First-principles data

EAM (force field) gives hexagonal close-packed ruthenium a K_0 of 461 GPa. Experiment gives it a bulk modulus of 320.8 GPa (298 K, isothermal). rev-vdW-DF2 predicts that orthorhombic mercuric oxide (uniaxial [100] strain of +1.5%) has an electron band mass of 1.24 mₑ.